r²SCAN+rVV10 run on CsHgBi intermetallic (P-6m2) finished: formation energy = -0.41 eV per atom